Relaxed structures from a DFT study of these cases:
- an O vacancy with added N near the interface of HfO2 on GaN(0001)
- an O vacancy near the interface of HfO2 on GaN(0001)

They can include metastable forms and reference structures, such as a clean host or a free molecule. Learned potentials proposed many of the starting structures, and made any amorphous part.

A periodic cell (Ga75H4Hf36N76O72, charge +4, net moment 1 μB), relaxed in HSE06:
263
Lattice="11.4785 0 0 -0.4415 11.47 0 0.3635 -0.1144 23.3649" pbc="T T T"
N 6.693 0.42 0.085
N 8.922 2.596 0.073
N 5.752 3.349 0.067
N 2.53 3.966 0.104
N 10.944 4.712 0.131
N 4.886 6.34 0.075
N 1.774 6.997 0.09
N 10.208 7.867 0.114
N 0.952 10.246 0.117
N 0.532 1.568 0.179
N 6.939 8.609 0.178
N 7.984 5.622 0.28
N 4.068 9.343 0.348
N 9.284 10.914 0.331
N 3.633 0.971 0.396
Ga 4.341 4.526 0.731
Ga 0.524 8.418 0.727
Ga 8.778 9.073 0.748
Ga 8.462 0.847 0.803
Ga 10.709 2.904 0.841
Ga 7.516 3.778 0.801
Ga 1.223 5.245 0.802
Ga 9.807 6.09 0.845
Ga 5.872 10.104 0.805
Ga 5.359 1.614 0.898
Ga 2.204 2.201 0.91
Ga 3.479 7.492 0.855
Ga 2.678 10.652 0.876
Ga 6.611 6.83 0.977
Ga -0.392 11.377 1.007
N 4.424 4.572 2.713
N 0.491 8.397 2.709
N 8.847 9.136 2.726
N 5.784 9.971 2.749
N 8.442 0.765 2.757
N 5.355 1.544 2.816
N 2.241 2.26 2.839
N 10.657 3.004 2.795
N 7.554 3.814 2.759
N 1.336 5.32 2.757
N 9.76 6.1 2.786
N 3.558 7.616 2.773
N 2.693 10.675 2.811
N 6.641 6.854 2.858
N 11.076 11.417 2.895
Ga 6.684 0.275 3.431
Ga 3.588 0.999 3.441
Ga 8.883 2.538 3.427
Ga 5.779 3.337 3.412
Ga 2.676 4.062 3.412
Ga 11.068 4.803 3.43
Ga 8.005 5.586 3.441
Ga 4.865 6.329 3.437
Ga 1.772 7.107 3.403
Ga 10.199 7.895 3.392
Ga 7.101 8.665 3.421
Ga 4.029 9.411 3.413
Ga 9.282 10.916 3.427
Ga 0.482 1.75 3.485
Ga 0.939 10.14 3.461
N 6.694 0.245 5.369
N 3.601 1.005 5.381
N 0.492 1.773 5.425
N 8.895 2.541 5.388
N 5.801 3.321 5.359
N 2.706 4.075 5.369
N 11.086 4.831 5.394
N 8.006 5.606 5.384
N 4.901 6.363 5.377
N 1.81 7.128 5.358
N 10.209 7.901 5.356
N 7.121 8.662 5.37
N 4.042 9.411 5.36
N 0.943 10.17 5.403
N 9.318 10.939 5.375
Ga 11.526 -0.023 6.015
Ga 8.456 0.748 6.013
Ga 5.375 1.526 5.987
Ga 2.275 2.284 5.994
Ga 10.654 3.055 6.047
Ga 7.568 3.822 6.001
Ga 4.475 4.581 6.005
Ga 1.381 5.347 6.003
Ga 9.769 6.126 6.013
Ga 6.672 6.88 6.011
Ga 3.577 7.638 6.004
Ga 0.487 8.39 6.025
Ga 8.886 9.165 6.026
Ga 5.802 9.933 6.008
Ga 2.719 10.686 6.002
N 5.408 1.521 7.935
N 2.298 2.29 7.946
N 11.545 0.001 7.977
N 8.478 0.747 7.968
N 7.593 3.83 7.954
N 4.507 4.586 7.956
N 1.405 5.362 7.971
N 9.773 6.143 7.983
N 6.686 6.889 7.977
N 3.589 7.647 7.966
N 0.495 8.401 7.987
N 8.902 9.188 7.988
N 5.814 9.935 7.959
N 2.731 10.698 7.951
N 10.679 3.071 8.051
Ga 3.643 1.019 8.539
Ga 2.743 4.073 8.545
Ga 6.715 0.236 8.592
Ga 0.561 1.763 8.58
Ga 8.871 2.527 8.565
Ga 5.834 3.3 8.563
Ga 11.115 4.909 8.59
Ga 8.009 5.612 8.602
Ga 4.916 6.378 8.593
Ga 1.833 7.148 8.608
Ga 7.139 8.678 8.617
Ga 4.055 9.429 8.587
Ga 0.96 10.197 8.563
Ga 10.204 7.922 8.651
Ga 9.354 10.96 8.651
N 3.681 1.036 10.475
N 5.878 3.287 10.511
N 2.79 4.07 10.494
N 0.973 10.22 10.506
N 6.758 0.227 10.551
N 0.596 1.805 10.616
N 8.897 2.522 10.559
N 11.135 4.923 10.607
N 8.002 5.606 10.578
N 4.896 6.384 10.571
N 1.819 7.151 10.606
N 10.204 7.941 10.632
N 7.142 8.693 10.573
N 4.054 9.441 10.551
N 9.391 10.989 10.634
Ga 10.681 3.083 10.817
Ga 2.425 2.306 11.127
Ga 4.559 4.556 11.101
Ga 1.5 5.318 11.121
Ga 6.681 6.924 11.132
Ga 0.497 8.481 11.141
Ga 2.74 10.745 11.08
Ga 11.611 -0.01 11.224
Ga 8.478 0.741 11.23
Ga 5.443 1.511 11.151
Ga 7.602 3.813 11.168
Ga 3.586 7.687 11.188
Ga 5.804 9.952 11.201
Ga 9.73 6.174 11.267
Ga 8.879 9.211 11.337
N 10.507 3.256 12.887
O 4.85 4.233 12.944
H 8.743 9.378 12.906
O 2.609 11.033 12.886
O 5.518 1.258 12.958
O 2.662 2.416 13.041
O 2.137 5.321 12.967
O 6.417 6.936 12.99
O 0.688 8.642 13.035
O 0.452 0.067 13.086
O 7.69 3.758 13.112
O 9.351 6.284 13.082
O 3.408 7.918 13.099
O 5.731 9.899 13.092
O 8.391 0.805 13.211
O 11.501 3.837 13.301
Hf 1.588 7.067 13.917
Hf 0.884 1.811 13.981
Hf 6.416 5.147 14.044
Hf 4.068 0.828 14.146
Hf 5.14 8.044 14.194
Hf 8.843 2.529 14.307
Hf 3.38 4.348 14.31
Hf 1.359 10.194 14.353
Hf 6.916 10.951 14.434
O 4.693 6.063 14.625
O 0.002 6.084 14.813
Hf 9.456 6.249 14.971
O 6.832 8.962 15.02
O 2.025 0.79 15.147
O 10.602 1.661 15.083
O 3.248 10.478 15.18
O 1.625 3.343 15.282
O 5.801 0.386 15.501
O 4.098 2.498 15.493
O 9.488 4.206 15.535
O 2.447 5.917 15.488
O 7.481 6.227 15.516
O 1.541 8.314 15.526
O 6.116 4.091 15.753
O -0.09 10.235 15.783
O 8.521 10.753 15.84
O 7.944 1.996 15.939
O 9.712 7.947 16.192
O 4.339 8.416 16.169
Hf 0.775 4.893 16.29
Hf 10.674 0.236 16.609
Hf 7.884 8.905 16.703
Hf 5.952 2.232 16.751
Hf 4.318 10.489 16.902
Hf 2.581 2.223 17.038
Hf 3.04 7.21 17.008
Hf -0.001 8.643 17.13
O 4.643 5.862 17.294
O 6.278 10.048 17.258
O 0.78 1.399 17.428
Hf 6.645 5.423 17.368
Hf 9.11 3.312 17.469
O 2.379 4.346 17.454
O 0.472 6.528 17.54
O 3.498 0.498 17.713
O 11.196 3.939 17.706
O 7.192 3.439 17.894
O 7.177 7.359 17.938
O 8.928 5.373 18.048
O 1.938 8.824 17.957
O 9.826 1.477 18.065
O 4.418 2.851 18.129
O 10.602 10.23 18.143
O 5.953 0.762 18.276
O 8.215 9.582 18.726
Hf 3.834 4.771 18.821
O 4.386 9.789 18.857
Hf 10.684 5.603 19.029
O 3.114 6.774 19.107
Hf 11.548 2.282 19.181
O 10.19 7.6 19.204
Hf 6.359 10.529 19.247
O 2.161 2.62 19.333
O 5.849 5.019 19.319
Hf 4.236 1.131 19.649
O 9.973 3.606 19.667
Hf 8.028 7.628 19.748
Hf 2.818 8.981 19.763
Hf 9.648 10.545 19.942
O 11.417 0.617 20.293
O 8.318 0.193 20.424
O 6.452 8.816 20.405
O 2.356 10.802 20.37
O 1.288 5.128 20.519
O 5.508 2.512 20.666
O 5.677 0.061 20.759
O 1.261 7.884 20.8
O 3.824 4.718 20.959
O 10.027 5.873 21.047
O 9.011 8.857 21.075
Hf 6.119 4.376 21.189
O 7.019 6.427 21.178
O 11.174 9.908 21.205
O 11.674 2.896 21.284
O 7.879 3.403 21.276
Hf 2.556 6.452 21.344
O 3.938 8.003 21.279
O 2.927 1.52 21.406
Hf 2.132 3.359 21.43
Hf 10.779 7.903 21.365
Hf 7.05 1.351 21.519
Hf 1.421 -0.003 21.662
Hf 9.951 3.871 21.721
Hf 5.849 7.864 22.035
H 3.946 0.949 22.745
H 8.243 5.747 22.656
H 9.741 10.798 22.687

A periodic cell (Ga75H4Hf36N75O73), relaxed in r2SCAN:
263
Lattice="11.4785 0 0 -0.4415 11.47 0 0.3635 -0.1144 23.3649" pbc="T T T"
N 6.701 0.396 0.078
N 8.937 2.588 0.066
N 5.761 3.32 0.078
N 2.555 3.942 0.12
N 10.978 4.712 0.133
N 4.9 6.331 0.076
N 1.813 6.994 0.094
N 10.224 7.858 0.101
N 0.981 10.229 0.098
N 0.552 1.57 0.178
N 6.978 8.604 0.196
N 4.153 9.309 0.187
N 8.006 5.607 0.264
N 9.313 10.907 0.323
N 3.664 0.94 0.392
Ga 4.363 4.524 0.717
Ga 0.546 8.404 0.695
Ga 8.788 9.065 0.733
Ga 8.465 0.827 0.772
Ga 10.727 2.902 0.816
Ga 7.524 3.765 0.779
Ga 1.259 5.242 0.799
Ga 9.829 6.084 0.824
Ga 5.826 10.052 0.829
Ga 2.787 10.561 0.766
Ga 5.385 1.587 0.897
Ga 2.237 2.169 0.901
Ga 6.628 6.833 0.941
Ga 3.535 7.561 0.857
Ga -0.352 11.365 0.985
N 8.469 0.757 2.742
N 7.575 3.808 2.749
N 4.447 4.563 2.712
N 0.513 8.381 2.697
N 8.879 9.128 2.725
N 5.382 1.529 2.82
N 2.27 2.245 2.836
N 10.679 2.999 2.783
N 1.36 5.311 2.758
N 9.78 6.095 2.776
N 6.665 6.846 2.844
N 3.579 7.603 2.79
N 5.826 9.965 2.787
N 2.73 10.649 2.757
N -0.373 11.406 2.879
Ga 6.718 0.261 3.432
Ga 3.612 0.965 3.414
Ga 8.904 2.53 3.409
Ga 5.799 3.327 3.401
Ga 2.7 4.052 3.404
Ga 11.088 4.798 3.417
Ga 8.024 5.582 3.429
Ga 4.889 6.323 3.428
Ga 1.8 7.098 3.399
Ga 10.225 7.889 3.387
Ga 7.13 8.658 3.418
Ga 4.06 9.403 3.4
Ga 0.982 10.129 3.427
Ga 9.309 10.908 3.412
Ga 0.504 1.742 3.466
N 6.72 0.247 5.372
N 3.622 0.996 5.362
N 0.511 1.769 5.404
N 8.913 2.538 5.369
N 5.819 3.32 5.351
N 2.721 4.077 5.362
N 11.103 4.83 5.38
N 8.029 5.606 5.378
N 4.924 6.361 5.375
N 1.825 7.12 5.362
N 10.228 7.895 5.36
N 7.147 8.657 5.375
N 4.063 9.408 5.358
N 0.966 10.165 5.379
N 9.338 10.935 5.362
Ga 11.547 -0.026 6.005
Ga 8.482 0.749 6.018
Ga 5.395 1.522 5.983
Ga 2.296 2.279 5.98
Ga 10.673 3.054 6.04
Ga 7.59 3.82 5.996
Ga 4.492 4.579 6.003
Ga 1.39 5.341 6.018
Ga 9.793 6.118 6.029
Ga 6.695 6.879 6.016
Ga 3.594 7.636 6.002
Ga 0.506 8.391 6.028
Ga 8.909 9.166 6.037
Ga 5.825 9.933 6.008
Ga 2.737 10.682 5.997
N 5.426 1.525 7.926
N 2.318 2.298 7.917
N 7.61 3.837 7.936
N 4.52 4.592 7.949
N 2.741 10.702 7.941
N 11.557 0.004 7.953
N 8.501 0.753 7.962
N 10.694 3.073 8.007
N 1.399 5.356 7.989
N 9.796 6.132 8.001
N 6.703 6.898 7.978
N 3.596 7.649 7.962
N 0.505 8.406 7.987
N 8.923 9.195 7.998
N 5.831 9.945 7.957
Ga 3.654 1.028 8.535
Ga 6.743 0.25 8.612
Ga 0.571 1.775 8.581
Ga 8.902 2.539 8.586
Ga 5.856 3.306 8.562
Ga 2.754 4.074 8.556
Ga 8.022 5.612 8.616
Ga 4.927 6.384 8.596
Ga 1.837 7.146 8.623
Ga 7.156 8.691 8.633
Ga 4.069 9.436 8.589
Ga 0.964 10.211 8.575
Ga 11.113 4.868 8.66
Ga 10.217 7.916 8.672
Ga 9.376 10.978 8.683
N 3.695 1.046 10.456
N 0.636 1.804 10.524
N 8.899 2.55 10.518
N 5.891 3.307 10.498
N 2.802 4.086 10.496
N 4.068 9.451 10.539
N 0.971 10.239 10.504
N 6.786 0.255 10.556
N 8 5.623 10.576
N 4.903 6.401 10.561
N 1.816 7.155 10.609
N 10.207 7.936 10.646
N 7.154 8.719 10.582
N 11.12 4.886 10.696
N 9.408 11.014 10.655
Ga 10.695 3.022 11.045
Ga 5.455 1.528 11.143
Ga 2.418 2.303 11.133
Ga 4.576 4.568 11.102
Ga 6.688 6.946 11.14
Ga 2.746 10.757 11.073
Ga 7.623 3.816 11.19
Ga 1.49 5.314 11.156
Ga 3.588 7.701 11.191
Ga 0.498 8.506 11.152
Ga 5.814 9.992 11.228
Ga 11.628 0.051 11.285
Ga 8.515 0.8 11.316
Ga 9.718 6.17 11.317
Ga 8.897 9.239 11.358
O 10.518 2.335 12.719
O 5.455 1.341 12.941
O 4.912 4.278 12.932
H 8.793 9.353 12.919
O 2.647 11.008 12.868
O 2.607 2.447 13.012
O 2.054 5.311 12.986
O 6.388 6.972 12.979
O 0.653 8.694 13.03
O 0.523 0.092 13.11
O 7.768 3.822 13.103
O 9.209 6.314 13.107
O 3.394 7.928 13.077
O 5.706 9.972 13.088
O 8.33 0.831 13.223
Hf 1.539 7.123 13.921
Hf 0.698 2.037 14.009
Hf 4.02 0.856 14.128
Hf 6.462 5.184 14.062
Hf 5.119 8.079 14.193
Hf 9.197 2.75 14.275
Hf 3.401 4.377 14.293
Hf 1.296 10.314 14.352
Hf 6.941 11.061 14.476
O 11.056 3.745 14.581
O 4.669 6.081 14.611
O 11.376 6.309 14.813
Hf 9.366 6.318 15.01
O 6.779 9.035 14.965
O 1.999 0.841 15.125
O 10.546 1.385 15.157
O 3.223 10.494 15.178
O 1.838 3.33 15.269
O 5.776 0.404 15.5
O 4.18 2.512 15.458
O 2.363 5.872 15.459
O 1.577 8.321 15.527
O 7.334 6.495 15.578
O 9.002 4.41 15.694
O 6.13 4.151 15.756
O -0.134 10.179 15.811
O 7.996 2.046 15.923
O 8.46 10.692 15.914
Hf 0.621 4.778 16.067
O 4.325 8.394 16.179
O 9.61 7.973 16.258
Hf 10.59 0.145 16.663
Hf 5.989 2.241 16.672
Hf 7.729 8.789 16.672
Hf 2.971 7.173 16.948
Hf 4.282 10.495 16.887
Hf 2.571 2.194 16.951
Hf -0.049 8.592 17.142
O 4.516 5.757 17.245
O 6.234 10.055 17.254
O 0.765 1.418 17.437
Hf 6.554 5.433 17.4
Hf 8.986 3.254 17.483
O 2.183 4.257 17.477
O 0.349 6.474 17.454
O 11.027 3.941 17.595
O 3.458 0.463 17.715
O 1.885 8.791 17.945
O 7.1 3.432 17.962
O 6.979 7.384 18.027
O 9.788 1.431 18.124
O 4.379 2.847 18.068
O 8.766 5.437 18.207
O 10.641 10.171 18.225
O 5.927 0.779 18.253
O 8.187 9.574 18.711
Hf 3.651 4.711 18.793
O 4.369 9.761 18.85
Hf 10.611 5.591 18.951
O 3.01 6.727 19.03
Hf 11.54 2.284 19.149
O 10.176 7.597 19.209
Hf 6.332 10.54 19.232
O 5.727 5.058 19.305
O 2.225 2.587 19.393
Hf 4.208 1.194 19.595
O 9.959 3.584 19.657
Hf 2.798 8.93 19.712
Hf 7.983 7.61 19.756
Hf 9.616 10.542 19.94
O 11.417 0.624 20.279
O 2.314 10.741 20.345
O 8.286 0.217 20.424
O 1.325 5.063 20.465
O 6.44 8.871 20.452
O 5.483 2.547 20.635
O 5.637 0.091 20.739
O 1.239 7.858 20.811
O 3.802 4.693 20.977
Hf 6.069 4.45 21.139
O 10.057 5.852 21.052
O 3.94 7.864 21.126
O 8.985 8.853 21.077
O 6.993 6.442 21.172
O 11.143 9.9 21.214
O 11.659 2.896 21.286
O 7.851 3.438 21.266
Hf 2.534 6.416 21.344
Hf 10.756 7.885 21.333
O 2.931 1.468 21.433
Hf 2.126 3.312 21.447
Hf 7.001 1.371 21.505
Hf 1.426 -0.042 21.631
Hf 9.925 3.87 21.687
Hf 5.747 7.972 22.064
H 8.245 5.732 22.639
H 3.984 0.931 22.739
H 9.775 10.778 22.676
